{"formula": "ordered CdS₀.₅Se₀.₂₅Te₀.₂₅", "sg": "I4̄2m", "xc": "PBE0", "theoretical band gap [eV]": 2.2}